DFT results

BiSbO4 [I41/a] was studied in PET-OMat-S+D3(BJ) (machine-learned potential) (remark: doubtful: the cell is unstable against strain in DFT), where its elastic tensor component C11 equals 192.6 GPa, its elastic tensor component C12 equals 141.7 GPa, its elastic tensor component C13 equals 77.95 GPa, its elastic tensor component C33 equals 160.5 GPa and its elastic tensor component C44 equals 23.05 GPa.

Within EAM (force field), TiAgAl3 [P3m1, No. 156] is found to have an elastic tensor component C11 of 56.05 GPa, an elastic tensor component C12 of 80.31 GPa, an elastic tensor component C13 of 49.87 GPa, an elastic tensor component C33 of 117.7 GPa and an elastic tensor component C44 of -10.30 GPa.

Within EAM (force field), Pd2AuCu3 [P4/mmm] is found to have an elastic tensor component C11 of 121.8 GPa, an elastic tensor component C12 of 145.0 GPa, an elastic tensor component C13 of 130.2 GPa, an elastic tensor component C33 of 165.1 GPa and an elastic tensor component C44 of 69.07 GPa.

Within PET-OMat-S (machine-learned potential), Pb4HgSTe4 [R-3m] (remark: doubtful: the cell is unstable against strain in DFT) is found to have an elastic tensor component C11 of 32.06 GPa, an elastic tensor component C12 of 55.80 GPa, an elastic tensor component C13 of 30.40 GPa, an elastic tensor component C33 of 58.64 GPa and an elastic tensor component C44 of -42.67 GPa.